First-principles data

Sc₃Mg₂Pd₄ (P3̄m1) / r²SCAN / energy width ΔE of the hyperbolic window 0.00 eV / average interband contribution to Im(ε) in the 800–2500 nm range 45
Nb₅Mo₄Rh (P4/mmm) / r²SCAN / energy width ΔE of the hyperbolic window 0.00 eV / average interband contribution to Im(ε) in the 800–2500 nm range 68
Y3MgIn2 (Cmmm) / r²SCAN / energy width ΔE of the hyperbolic window 0.00 eV / average interband contribution to Im(ε) in the 800–2500 nm range 23
ScMgPt₂ (P4/mmm) / r²SCAN / energy width ΔE of the hyperbolic window 0.10 eV / average interband contribution to Im(ε) in the 800–2500 nm range 30
PdAu₅Ga₄ (C2/m) / r²SCAN / energy width ΔE of the hyperbolic window 0.00 eV / average interband contribution to Im(ε) in the 800–2500 nm range 50
Pd₂Zn₃Al₂ (C2/m) / r²SCAN / energy width ΔE of the hyperbolic window 0.00 eV / average interband contribution to Im(ε) in the 800–2500 nm range 31
Ba3Ni2Zn4 (C2/m) / r²SCAN / energy width ΔE of the hyperbolic window 0.00 eV / average interband contribution to Im(ε) in the 800–2500 nm range 34
CaYZn₃ (Cmcm) / r²SCAN / energy width ΔE of the hyperbolic window 0.00 eV / average interband contribution to Im(ε) in the 800–2500 nm range 34
NiB (P2₁2₁2₁) / r²SCAN / energy width ΔE of the hyperbolic window 0.00 eV / average interband contribution to Im(ε) in the 800–2500 nm range 42
ZrVMo14 (Cmmm) / r²SCAN / energy width ΔE of the hyperbolic window 0.00 eV / average interband contribution to Im(ε) in the 800–2500 nm range 36
Ca₂Cu₃ (Cmce) / r²SCAN / energy width ΔE of the hyperbolic window 0.00 eV / average interband contribution to Im(ε) in the 800–2500 nm range 35
ZnIn₃ (P4/mmm) / r²SCAN / energy width ΔE of the hyperbolic window 0.00 eV / average interband contribution to Im(ε) in the 800–2500 nm range 67